Computed values

MgO₁₂Rb₂Sb₄ [R3̄] by r2SCAN+rVV10 -> bulk modulus 96 GPa
PPdS [Pbcn] by a fit to the RPA's screening (on r2SCAN's bands) -> inverse range of the screening 1.33 Å⁻¹
BiO₆Y₃ [R3̄] by DFT (r2SCAN) -> electronic permittivity by r2SCAN 4.41
KSrTiTaN4 [P4/nmm] by DFT (r2SCAN) -> calculated band gap 0.65 eV
Ga₂LiNaS₆Si₆Zn₂ [C2/m] by r2SCAN+rVV10 -> density 2.97 g/cm³, energy above competing phases 46 meV/atom, cohesive energy 3.99 eV/atom
AsLuOZn [R3̄m] by r2SCAN+rVV10 -> density 8.29 g/cm³, energy above competing phases 12 meV/atom, cohesive energy 5.01 eV/atom
In₅S₁₁Sc₆ [P3̄m1] by r2SCAN+rVV10 -> formation energy -1.58 eV/atom
monoclinic NbO₅P(100) by DFT (r2SCAN) (remark: perhaps lowered by a distortion) -> surface energy 1.03 J/m2
AsKS₂ [R3̄] by r2SCAN+rVV10 -> formation energy -0.75 eV/atom
GeS₄SeZr₂ [P3m1] by hybrid DFT (HSE06) -> formation energy -1.36 eV/atom
AgCsNaSb [P3̄m1] by r2SCAN+rVV10 -> share of the equilibrium shape on its main form of face 68 %, flatness of the equilibrium shape 4.33, elongation of the equilibrium shape 1, formation energy of a 5 nm particle -0.325 eV per atom
ScSe₃TlZn [R3m] by DFT (r2SCAN) -> magnetic moment 0.00 μB/atom